According to r²SCAN, Sr2ZnO2Se (space group R3m) has a shear modulus of 27 GPa and a Young's modulus of 73 GPa.
According to r²SCAN, Y2CdF8 (space group P21/c) has a shear modulus of 32 GPa and a Young's modulus of 82 GPa.
At the r²SCAN+rVV10 level, orthorhombic As6O4Se5 (space group #31) shows a shear modulus of 6 GPa and a Young's modulus of 17 GPa.
According to r²SCAN, orthorhombic Al2Ni3Si3 (space group #59) has a shear modulus of 89 GPa and a Young's modulus of 228 GPa.
According to r²SCAN+U, Y7Ni8TiOF39 (space group P2) has a shear modulus of 37 GPa and a Young's modulus of 100 GPa.
At the r²SCAN level, triclinic Li3Cu(SO4)2·2H2O (space group #1) shows a shear modulus of 17 GPa and a Young's modulus of 43 GPa.
At the r²SCAN level, cubic LaK2Sb3O10 (space group #195) shows a shear modulus of 57 GPa and a Young's modulus of 145 GPa.
According to r²SCAN, hexagonal Ta4KSi8N16 (space group #187) has a shear modulus of 53 GPa and a Young's modulus of 134 GPa.
At the r²SCAN level, rhombohedral Ba3Si2O7 (space group #167) shows a shear modulus of 23 GPa and a Young's modulus of 59 GPa.
At the r²SCAN+rVV10 level, Bi8As8O23 (space group P1) shows a shear modulus of 28 GPa and a Young's modulus of 67 GPa.
According to r²SCAN, rhombohedral Ba3K2O4 (space group #166) has a shear modulus of 24 GPa and a Young's modulus of 60 GPa.
According to r²SCAN+rVV10, cubic SnGe4Si3 (space group #215) has a shear modulus of 54 GPa and a Young's modulus of 132 GPa.
At the r²SCAN level, Sr6Cr2Ge3MoO18 (space group P-3m1) shows a shear modulus of 118 GPa and a Young's modulus of 290 GPa.
According to r²SCAN, hexagonal RhHfAs (space group #186) has a shear modulus of 57 GPa and a Young's modulus of 152 GPa.
At the r²SCAN level, cubic Pd21Ir3Y8 (space group #225) shows a shear modulus of 62 GPa and a Young's modulus of 162 GPa.
According to r²SCAN, tetragonal Ni2FeV5 (space group #115) has a shear modulus of 103 GPa and a Young's modulus of 262 GPa.